HSE06 + SOC gives electrons in SrHfGeO5 (C2/c) a max. power factor/τ (T = 300 K) of 2.7 ×10¹⁰ W/(m K² s), a max. power factor/τ (T = 600 K) of 7.5 ×10¹⁰ W/(m K² s) and a max. power factor/τ (T = 900 K) of 13 ×10¹⁰ W/(m K² s). r²SCAN predicts that rhombohedral Rb2CaP2O6 (R-3m) (at 300 K) has a median mean free path (MFP) of heat-conducting phonons of 5.7 nm, a median heat-carrier speed of 2.3 km s⁻¹ and a median relaxation time τ of the heat carriers of 3.0 ps. r2SCAN+rVV10 predicts that rhombohedral GeP (R-3m) has an average phonon frequency of the Ge atoms of 193 cm^-1 and an average phonon frequency of the P atoms of 290 cm^-1. PBEsol + SOC predicts that SrRh2Sn2 (P4/nmm) has a TCR at 300 K of 0.35 % per K, a ρ(77 K) of 7.6 μΩ cm, a ρ_wire (8 nm, 300 K, best of three axes) of 43 μΩ cm, a current-weighted MFP at 300 K of 5.7 nm, a Drude lifetime τ_D at T = 300 K of 10 fs and a κ_e (Wiedemann–Franz, 300 K) of 20 W/(m K). r2SCAN+U gives Ca2BiCrO6 (P21/m) a root-mean-square displacement of calcium atoms along a at 298 K of 0.085 angstrom, an rms displacement u_rms of Ca along [010] at T = 298 K of 0.089 angstrom, a square root of the c-axis mean-square displacement (MSD) of Ca at 298 K of 0.077 angstrom, a root-mean-square displacement of bismuth atoms along a at 298 K of 0.057 angstrom, an rms displacement u_rms of Bi along [010] at T = 298 K of 0.053 angstrom and a square root of the c-axis mean-square displacement (MSD) of Bi at 298 K of 0.054 angstrom. r2SCAN+U and HSE06 gives rhombohedral LaCrO3 (R-3c) a wavenumber of the most intense infrared band of 396 cm^-1, an intensity of the strongest infrared line of 1590 km/mol, an IR intensity summed over all modes of 5074 km/mol and a highest polar longitudinal optical phonon frequency of 726 cm^-1. r²SCAN gives L12 ErPt3 an average on-site force constant of Er of 173 N/m and an average on-site force constant of Pt of 154 N/m. r²SCAN gives orthorhombic PbZrF6 (Cmme) a convex hull distance ΔE_hull of 0.0 meV per atom, an atomization energy per atom of 5.25 eV atom⁻¹, a mass per unit volume of 6.07 g/cm³ and a ΔE_f with SOC of -3.476 eV atom⁻¹. Experimentally, PbZrF6 (Cmme) has a density of 5.9 g/cm³. r2SCAN+rVV10 predicts that trigonal HfTi2S6 (P-31m) has a square root of the per-axis mean-square displacement (MSD) of Hf at 0 K of 0.036 angstrom, a square root of the per-axis mean-square displacement (MSD) of Ti at 0 K of 0.051 angstrom and a square root of the per-axis mean-square displacement (MSD) of S at 0 K of 0.049 angstrom. r2SCAN + SOC gives CB electrons in tetragonal CsNaTe (P4/nmm) a peak thermoelectric power factor per relaxation time at 300 K for a thermopower magnitude of 100 μV/K or more of 2.2 ×10¹⁰ W/(m K² s) and a peak thermoelectric power factor per relaxation time at 600 K for a thermopower magnitude of 100 μV/K or more of 13 ×10¹⁰ W/(m K² s). r²SCAN gives triclinic LaCuW2O8 (P-1) (remark: has imaginary modes) a most negative vibrational frequency of the lattice of -52 cm^-1, a frequency of the highest phonon mode of 921 cm^-1 and a highest long-wavelength LO phonon frequency ω_LO of 921 cm^-1. r2SCAN+rVV10 predicts that orthorhombic KAuS (Cmcm) (at 300 K) has a 100 × F_cubic/F_harmonic at classical thermal displacements of 24, a four-phonon scattering as a percentage of all scattering of heat-carrying phonons of 19 and a coherence contribution to lattice thermal conductivity in percent of 6.